Simulation summary

With r2SCAN, we obtain for Mg4ZnCdO6 in Pm (+0.5% biaxial strain in the (001) plane) an E(ε) − E(0) of 0.510 meV/atom and an avg. in-plane stress (+ = tension) of 1.682 GPa.
Calculations on Ta4NbN5 in Amm2, no. 38 (-3% biaxial strain in the (001) plane, other dimensions held) with PBEsol yield an E(ε) − E(0) of 60.56 meV/atom and an avg. in-plane stress (+ = tension) of -31.80 GPa.
Calculations on WO3 in P4/nmm, no. 129 (+1.6% biaxial strain in the (001) plane) with WC yield an E(ε) − E(0) of 10.22 meV/atom and an avg. in-plane stress (+ = tension) of 7.369 GPa.
Calculations on BN in Fmm2, no. 42 (-2% uniaxial strain along [010]) with vdW-DF-cx yield an E(ε) − E(0) of 0.614 meV/atom and a uniaxial tensile stress (negative in compression) of -1.270 GPa.
With PBE, we obtain for MgNiH2 in P4/mmm, no. 123 (+1% biaxial strain in the (001) plane) (remark: doubtful) an E(ε) − E(0) of 1.211 meV/atom.
Calculations on Li2SiO3 in Cmc21, no. 36 (-1.6% biaxial strain in the (100) plane) with rigid-ion Morse (force field) yield an E(ε) − E(0) of 2.393 meV/atom and an avg. in-plane stress (+ = tension) of -2.399 GPa.
With PET-OMAD-S (machine-learned potential), we obtain for InAl4GaN6 in P3m1, no. 156 (+3% biaxial strain in the (10-10) plane, other dimensions held) an E(ε) − E(0) of 25.88 meV/atom and an avg. in-plane stress (+ = tension) of 11.44 GPa.
With MACE-MPA-0+D3(BJ) (machine-learned potential), we obtain for Sc4InN5 in Immm, no. 71 (+3% biaxial strain in the (001) plane) an E(ε) − E(0) of 28.67 meV/atom and an avg. in-plane stress (+ = tension) of 12.82 GPa.
Calculations on In6Se7 in P21/m, no. 11 (-1.6% uniaxial strain along [010]) with PBEsol yield an E(ε) − E(0) of 1.283 meV/atom and a uniaxial tensile stress (negative in compression) of -1.009 GPa.
Calculations on NbAs in I41md, no. 109 (+2.4% biaxial strain in the (001) plane, other dimensions held) with PBEsol yield an E(ε) − E(0) of 25.44 meV/atom and an avg. in-plane stress (+ = tension) of 9.603 GPa.
Calculations on a sheet of In3Al2GaSe4Te2 (+3% uniaxial strain along a shortest lattice vector) with PET-MAD-S 1.6 (machine-learned potential) yield an E(ε) − E(0) of 5.145 meV/atom and an in-plane uniaxial stress (+ tensile, − compressive) of 1.517 N/m.
Calculations on SnGe2SiO8 in Cmm2, no. 35 (-1% biaxial strain in the (001) plane) with rigid-ion Morse (force field) yield an E(ε) − E(0) of 3.094 meV/atom and an avg. in-plane stress (+ = tension) of -5.191 GPa.
Calculations on a nanosheet of CoCrS2Br2 (-0.8% biaxial strain in its plane) with PET-OMat-S (machine-learned potential) yield an E(ε) − E(0) of 1.092 meV/atom and an avg. in-plane σ_2D (tension > 0) of -0.830 N/m.
With PET-OMAD-S (machine-learned potential), we obtain for ZnSnO3 in R3c (+1% biaxial strain in the (0001) plane) an E(ε) − E(0) of 2.222 meV/atom and an avg. in-plane stress (+ = tension) of 3.150 GPa.
With PBEsol, we obtain for Na6AsPSe8 in P-4, no. 81 (+0.75% biaxial strain in the (001) plane) an E(ε) − E(0) of 0.217 meV/atom and an avg. in-plane stress (+ = tension) of 0.303 GPa.
Calculations on Sn3Si in P-4m2, no. 115 (-4.5% biaxial strain in the (100) plane, other dimensions held) with PBE+SOC yield an E(ε) − E(0) of 48.94 meV/atom and an avg. in-plane stress (+ = tension) of -5.837 GPa.
With PET-MAD-S 1.6 (machine-learned potential), we obtain for K2NiF4-type Sr2SnO4 in I4/mmm, no. 139 (+0.75% biaxial strain in the (001) plane) an E(ε) − E(0) of 1.128 meV/atom and an avg. in-plane stress (+ = tension) of 1.600 GPa.
With LDA, we obtain for NaBiS2 in I41/amd, no. 141 (+2.4% uniaxial strain along [100]) an E(ε) − E(0) of 5.395 meV/atom and a uniaxial tensile stress (negative in compression) of 3.214 GPa.
With r2SCAN, we obtain for Hg in P6/mmm (-0.8% uniaxial strain along [0001]) an E(ε) − E(0) of 0.246 meV/atom, a uniaxial tensile stress (negative in compression) of -0.194 GPa and a mean Fermi speed of 10.68 10⁵ m/s.
With rev-vdW-DF2, we obtain for YGe2SbTe5 in P3m1, no. 156 (+2.4% uniaxial strain along [0001], other dimensions held) an E(ε) − E(0) of 3.148 meV/atom and a uniaxial tensile stress (negative in compression) of 1.333 GPa.
With MACE-MPA-0 (machine-learned potential), we obtain for Sn9Si7 in Cmm2, no. 35 (+0.8% biaxial strain in the (001) plane) an E(ε) − E(0) of 0.742 meV/atom and an avg. in-plane stress (+ = tension) of 0.524 GPa.
Calculations on Ca3AsSb in Pm-3m, no. 221 (+2.4% uniaxial strain along [110], other dimensions held) with PBE+D3(BJ) yield an E(ε) − E(0) of 3.913 meV/atom and a uniaxial tensile stress (negative in compression) of 1.635 GPa.
Calculations on In8P7As in Fmm2 (+2% biaxial strain in the (001) plane, other dimensions held) with PBEsol yield an E(ε) − E(0) of 8.824 meV/atom and an avg. in-plane stress (+ = tension) of 2.628 GPa.
Calculations on GaAs (+1.6% uniaxial strain along [110], other dimensions held) with bond-order (force field) yield an E(ε) − E(0) of 2.383 meV/atom and a uniaxial tensile stress (negative in compression) of 2.070 GPa.